Computed values

| Formula | Symmetry | Case | Theory | Result | experiment |
|---|---|---|---|---|---|
| boron-doped diamond (C) with [B] = 10^19.3 cm⁻³ grown at 1500 °C | - | - | Our DFT code (r²SCAN) | log10 of the hole concentration in cm⁻³ 18.20; log10 of the solid solubility limit in atoms/cm³ 20.04; chemical-potential supersaturation -0.557 eV | - |
| Co1 P1 W1 | Pnma, No. 62 | compare: mixture | PBEsol against the same mixture | ΔE vs. competing-phase mixture (PBEsol) -59 meV per atom | - |
| PaRh3Be | Pm-3m | - | r²SCAN | mean atomic volume 15.1 A^3/atom | - |
| CaBiO2Cl | R-3m | - | r²SCAN+rVV10 | mass density 5.07 g/cc; energy relative to the most stable decomposition products 186 meV per atom; E_coh per atom 4.46 eV per atom | - |
| r-BN | R3m | (11-26) surface | r²SCAN+D4 | surface energy per unit area 3.24 J m-2 | - |
| Ge2 La1 Ru2 | I4/mmm, No. 139 | (001) facet | r²SCAN | surface energy per unit area 1.15 J m-2 | - |
| Au5 Mg1 Mn1 Zn3 | R3m, No. 160 | - | r²SCAN | mean atomic volume 16.1 A^3/atom | - |
| P2 Th1 | P21/m, No. 11 | (001) facet | r²SCAN+rVV10 | surface energy per unit area 1.02 J m-2 | - |
| Lu2 Pt1 | Pnma, No. 62 | point defect H_i | r²SCAN | H binding energy (one added atom) 0.48 eV; effective volume of one added hydrogen atom 0.9 Å^3; difference in total cell magnetic moment (with minus without one interstitial H atom) 0.00 μ_B | - |
| Si(111) surface with 2/3 ML of H and 1/3 ML of F at a strain of −3% | - | - | VASP (HSE06) | electron affinity χ 4.59 eV | - |
| Ge4 O14 Pb3 Sn1 Zn1 | P1, No. 1 | - | r²SCAN | heat of formation -1.69 eV per atom | - |
| Cu2 Li1 P1 | P-3m1, No. 164 | - | r²SCAN | mean atomic volume 12.9 A^3/atom | - |
| CsRbZnO2 | C2/m | - | r²SCAN | mean atomic volume 20.6 A^3/atom | - |
| Be2 Ca1 P2 | P-3m1, No. 164 | - | r²SCAN | mean atomic volume 16.0 A^3/atom | - |
| Bi1 S3 Sb1 | Pnma, No. 62 | - | r²SCAN | heat of formation -0.36 eV per atom | - |
| Ba1 Ga3 Ni2 | Cmcm, No. 63 | (010) facet, no spin | r²SCAN | surface energy per unit area 0.93 J m-2 | - |
| threefold-coordinated oxygen vacancy adjacent to Sn and Y in ZrO2 at Δμ(O) = −3 eV | - | - | VASP (HSE06 single points, Freysoldt) | trap depth E_t for the first electron 1.67 eV; lattice relaxation energy for the first electron 1.70 eV; E_opt of the first trapped electron 3.37 eV; binding energy E_b 1.16 eV | - |
| ordered K0.5Li0.5BiO3 | R3, No. 146 | - | HSE06+D3 | heat of formation -1.12 eV per atom | - |
| diopside (CaMgSi2O6) | C2/c | - | r²SCAN | heat of formation -3.19 eV per atom | formation enthalpy -3210.8 kJ/mol (diopside, 298.15 K) |
| BP, doped with 10^19 cm⁻³ Be, grown at 1100 °C with anion share 0.4 | - | - | Our DFT code (r²SCAN) | log10 of the hole concentration in cm⁻³ 18.85; chemical-potential supersaturation -0.144 eV | - |
| Cl3 Rb5 Te1 | R3m, No. 160 | - | r²SCAN | mass density 3.16 g/cc; energy relative to the most stable decomposition products 77 meV per atom; E_coh per atom 2.91 eV per atom | - |
| Al1 Ba1 H1 Si1 | P3m1, No. 156 | - | HSE06 | calculated minimum direct band gap 1.64 eV | - |
| Pd1 Re1 Zr2 | Fm-3m, No. 225 | (331) facet | r²SCAN+rVV10 | work function 3.91 eV | - |
| CuI doped to 10^15.1 cm⁻³ with sulfur and grown at 350 °C with the anion chemical potential a fraction 1 of the way from the anion-poor to the anion-rich limit | - | - | VASP (PBEsol with hybrid band edges) | log10 of the hole concentration in cm⁻³ 19.48; acceptor ionization energy 0.327 eV; log₁₀ of the concentration of compensating charges in cm⁻³ 17.88; log10 of the solid solubility limit in atoms/cm³ 19.16; chemical-potential supersaturation -0.289 eV | - |